Computed values

Q: What does r²SCAN give for a Zn atom (bonded to 4 O and 1 H; to 4 O without the defect; 1.82 Å from the defect) at interstitial H (charge -1; as H on metal; nearest metals Zn at 1.6 Å, Zn at 1.8 Å, Ga at 2.9 Å, Zn at 3.2 Å and Zn at 3.3 Å) in amorphous Ga-Zn oxide (Ga:Zn = 1:1) (remark: not checked against measurements; a learned potential made the glass; usually not the lowest form at this charge; without the cell's charged background, about 0.2 eV higher per unit of positive charge; with the core hole its sign may differ)?
A: The initial-state Zn 1s core-level shift (CLS) from the mean Zn binding energy in the defect-free film is -0.50 eV and the initial-state Zn 1s core-level binding energy shift relative to the same atom in the defect-free structure is -0.12 eV.

Task: estimate the r²SCAN result for a Zn atom (bonded to 4 O; 3.76 Å from the defect) at an O vacancy holding two H (charge 0; as two H on metals; the missing O was bonded to 2 In and 2 Zn; nearest metals Zn at 2.1 Å, Zn at 2.1 Å, In at 2.2 Å, In at 2.8 Å and Zn at 3.2 Å) in amorphous In-Zn oxide (In:Zn = 1:5) (remark: not checked against measurements; a learned potential made the glass; with the core hole its sign may differ).
Answer: initial-state Zn 1s core-level shift (CLS) from the mean Zn binding energy in the defect-free film 0.14 eV and initial-state Zn 1s core-level binding energy shift relative to the same atom in the defect-free structure -0.05 eV

Q: What does r²SCAN give for a Zn atom (bonded to 4 O; 3.71 Å from the defect) at interstitial H (charge +1; as a hydroxyl; nearest metals Ga at 2.4 Å, Zn at 2.4 Å, Zn at 2.5 Å, Ga at 2.6 Å and Zn at 2.7 Å) in non-crystalline Ga-Zn oxide of metal composition Ga:Zn = 1:5 (remark: not checked against measurements; a learned potential made the glass; without the cell's charged background, about 0.2 eV higher per unit of positive charge; with the core hole its sign may differ)?
A: The initial-state Zn 1s core-level shift (CLS) from the mean Zn binding energy in the defect-free film is -0.18 eV and the initial-state Zn 1s core-level binding energy shift relative to the same atom in the defect-free structure is -0.03 eV.

Q: What does r²SCAN give for a Zn atom (bonded to 4 O; 3.93 Å from the defect) at an O vacancy holding two H (charge 0; as two H on metals; the missing O was bonded to 2 In and 2 Zn; nearest metals In at 2.0 Å, Zn at 2.0 Å, Zn at 2.2 Å, In at 2.7 Å and Ga at 3.3 Å) in amorphous InGaZnO$_4$ cooled from the melt at 3 K/ps (remark: not checked against measurements; a learned potential made the glass; with the core hole its sign may differ)?
A: The initial-state Zn 1s core-level shift (CLS) from the mean Zn binding energy in the defect-free film is 0.03 eV and the initial-state Zn 1s core-level binding energy shift relative to the same atom in the defect-free structure is -0.22 eV.

Task: estimate the r²SCAN result for a Zn atom (bonded to 4 O; 3.26 Å from the defect) at interstitial H (charge -1; as H on metal; nearest metals Zn at 1.8 Å, In at 2.0 Å, Zn at 2.8 Å, Zn at 3.0 Å and In at 3.0 Å) in non-crystalline In-Zn oxide of metal composition In:Zn = 1:2 (remark: not checked against measurements; a learned potential made the glass; usually not the lowest form at this charge; without the cell's charged background, about 0.2 eV higher per unit of positive charge; with the core hole its sign may differ).
Answer: initial-state Zn 1s core-level shift (CLS) from the mean Zn binding energy in the defect-free film -0.05 eV and initial-state Zn 1s core-level binding energy shift relative to the same atom in the defect-free structure -0.05 eV

Q: What does r²SCAN give for a Zn atom (bonded to 4 O and 1 H; to 4 O without the defect; 1.73 Å from the defect) at two interstitial H from a split H2 (charge 0; as one H on metal and a hydroxyl; the metals nearest to either H are Zn at 1.6 Å, Zn at 1.7 Å, Zn at 2.5 Å, Zn at 2.5 Å and In at 2.7 Å) in amorphous In-Zn oxide (In:Zn = 1:3) (remark: not checked against measurements; a learned potential made the glass; includes a lasting rearrangement of the glass; with the core hole its sign may differ)?
A: The initial-state Zn 1s core-level shift (CLS) from the mean Zn binding energy in the defect-free film is -0.08 eV and the initial-state Zn 1s core-level binding energy shift relative to the same atom in the defect-free structure is -0.21 eV.

Task: estimate the r²SCAN result for a Zn atom (bonded to 4 O; 3.93 Å from the defect) at an O vacancy (charge 0; the missing O was bonded to 2 In and 2 Zn; nearest metals Zn at 1.4 Å, In at 1.8 Å, Zn at 1.9 Å, In at 2.5 Å and In at 3.5 Å) in amorphous indium gallium zinc oxide with an atomic ratio of In:Ga:Zn = 2:1:3 (remark: not checked against measurements; a learned potential made the glass; with the core hole its sign may differ).
Answer: initial-state Zn 1s core-level shift (CLS) from the mean Zn binding energy in the defect-free film 0.03 eV and initial-state Zn 1s core-level binding energy shift relative to the same atom in the defect-free structure -0.14 eV

Task: estimate the r²SCAN result for a Zn atom (bonded to 4 O; 3.33 Å from the defect) at an O vacancy holding one H (charge +1; as H on metal; the missing O was bonded to 3 Ga; nearest metals Ga at 1.8 Å, Ga at 1.9 Å, Ga at 2.9 Å, Ga at 3.5 Å and Zn at 3.5 Å) in non-crystalline Ga-Zn oxide of metal composition Ga:Zn = 2:1 (remark: not checked against measurements; a learned potential made the glass; without the cell's charged background, about 0.2 eV higher per unit of positive charge; with the core hole its sign may differ).
Answer: initial-state Zn 1s core-level shift (CLS) from the mean Zn binding energy in the defect-free film 0.27 eV and initial-state Zn 1s core-level binding energy shift relative to the same atom in the defect-free structure 0.10 eV

Task: estimate the r²SCAN result for a Zn atom (bonded to 4 O; 3.90 Å from the defect) at an O vacancy (charge +2; the missing O was bonded to 4 Zn; nearest metals Zn at 2.1 Å, Zn at 2.6 Å, Zn at 2.8 Å, Zn at 2.9 Å and Ga at 3.5 Å) in amorphous indium gallium zinc oxide with an atomic ratio of In:Ga:Zn = 1:3:6 (remark: not checked against measurements; a learned potential made the glass; without the cell's charged background, about 0.2 eV higher per unit of positive charge; with the core hole its sign may differ).
Answer: initial-state Zn 1s core-level shift (CLS) from the mean Zn binding energy in the defect-free film -0.19 eV and initial-state Zn 1s core-level binding energy shift relative to the same atom in the defect-free structure 0.11 eV

Task: estimate the r²SCAN result for a Zn atom (bonded to 4 O and 1 H; to 4 O without the defect; 2.07 Å from the defect) at an O vacancy holding one H (charge -1; as H on metal; the missing O was bonded to 1 Ga and 2 Zn; nearest metals Zn at 1.6 Å, Ga at 1.6 Å, Zn at 2.6 Å, Zn at 2.7 Å and Zn at 3.4 Å) in amorphous indium gallium zinc oxide with an atomic ratio of In:Ga:Zn = 2:1:1 (remark: not checked against measurements; a learned potential made the glass; it may ionize in a larger cell; metals trap two of the electrons, and in HSE06 such forms are almost never as stable as charge +1; without the cell's charged background, about 0.2 eV higher per unit of positive charge; with the core hole its sign may differ).
Answer: initial-state Zn 1s core-level shift (CLS) from the mean Zn binding energy in the defect-free film 0.03 eV and initial-state Zn 1s core-level binding energy shift relative to the same atom in the defect-free structure 0.03 eV

Q: What does r²SCAN give for a Zn atom (bonded to 3 O; to 4 O without the defect; 2.50 Å from the defect) at an O vacancy holding two H (charge +2; as one H on metal and a hydroxyl; the missing O was bonded to 1 Ga and 2 Zn; nearest metals Ga at 1.9 Å, Zn at 2.0 Å, Zn at 2.5 Å, Ga at 3.3 Å and Zn at 3.4 Å) in amorphous indium gallium zinc oxide with an atomic ratio of In:Ga:Zn = 1:1:2 (remark: not checked against measurements; a learned potential made the glass; without the cell's charged background, about 0.2 eV higher per unit of positive charge; with the core hole its sign may differ)?
A: The initial-state Zn 1s core-level shift (CLS) from the mean Zn binding energy in the defect-free film is 1.42 eV and the initial-state Zn 1s core-level binding energy shift relative to the same atom in the defect-free structure is 1.38 eV.

Task: estimate the r²SCAN result for a Zn atom (bonded to 4 O; 3.18 Å from the defect) at an O vacancy holding one H (charge -1; as H on metal; the missing O was bonded to 1 Ga and 3 Zn; nearest metals Ga at 1.8 Å, Zn at 2.1 Å, Zn at 2.2 Å, Zn at 2.8 Å and Zn at 3.2 Å) in amorphous Ga-Zn oxide (Ga:Zn = 1:2) (remark: not checked against measurements; a learned potential made the glass; metals trap two of the electrons, and in HSE06 such forms are almost never as stable as charge +1; without the cell's charged background, about 0.2 eV higher per unit of positive charge; with the core hole its sign may differ).
Answer: initial-state Zn 1s core-level shift (CLS) from the mean Zn binding energy in the defect-free film -0.10 eV and initial-state Zn 1s core-level binding energy shift relative to the same atom in the defect-free structure -0.06 eV

Task: estimate the r²SCAN result for a Zn atom (bonded to 4 O; 2.53 Å from the defect) at interstitial H (charge -1; as a hydroxyl; nearest metals Zn at 2.3 Å, Zn at 2.5 Å, Zn at 2.5 Å, Zn at 2.6 Å and Ga at 2.9 Å) in amorphous indium gallium zinc oxide with an atomic ratio of In:Ga:Zn = 1:1:4 (remark: not checked against measurements; a learned potential made the glass; it may ionize in a larger cell; metals trap two of the electrons, and in HSE06 such forms are almost never as stable as charge +1; includes a lasting rearrangement of the glass; without the cell's charged background, about 0.2 eV higher per unit of positive charge; with the core hole its sign may differ).
Answer: initial-state Zn 1s core-level shift (CLS) from the mean Zn binding energy in the defect-free film 0.39 eV and initial-state Zn 1s core-level binding energy shift relative to the same atom in the defect-free structure 0.04 eV